r2SCAN gives MgInGaSn (No. 216) a heat of formation of 0.07 eV/atom.
r2SCAN gives VCrMnGa (No. 216) a total magnetic moment per atom of 0.76 μB per atom.
r2SCAN gives Rh5IrB4 (No. 12) a d_NN(Rh–B) of 2.04 angstrom and a d_NN(Ir–B) of 2.22 angstrom.
r2SCAN gives Na2Pd(SeO3)2 (No. 12) an average Bader volume of Na of 8.6 Å3, an average Bader volume of Pd of 21.3 Å3, an average Bader volume of Se of 17.3 Å3 and an average Bader volume of O of 15.6 Å3.
r2SCAN shifted to the HSE06 gap gives CuPtGaO4 (No. 74) a calculated onset–gap separation (E_onset − E_gap) of 0.37 eV, a direct optical absorption onset E_onset at 10 μm⁻¹ of 1.97 eV, a direct contribution to the absorption coefficient at 589 nm of 18 per μm and a theoretical maximum power conversion efficiency of a 0.5 μm thick solar cell from direct absorption of 20.5 %.
r2SCAN predicts that BaYPt (P4/nmm) has a heat of formation of -0.83 eV/atom.
r2SCAN+SOC gives C18H10Br2N2O2S (No. 15) an energy separation of the spin-split valence bands of 0.00 meV, a valence-band linear Rashba/Dresselhaus spin-splitting coefficient of 0.00 eV Å, a conduction-band spin splitting Δ_c of 0.00 meV and a coefficient α of the linear-in-k spin splitting in the conduction band of 0.00 eV Å.
r2SCAN gives Sc6As5S (No. 12) (remark: metallic, and in good metals electrons carry most of the heat) a Wiedemann–Franz electronic thermal conductivity at 300 K of 45 W/(m·K), a K/μ of 1.44, a P-wave velocity V_P of 6.22 km s⁻¹, a shear sound velocity of 3.74 km s⁻¹, an average sound velocity of 4.13 km s⁻¹, a θ_D of 453 K and a κ_L,min of 1.0 W/(m·K).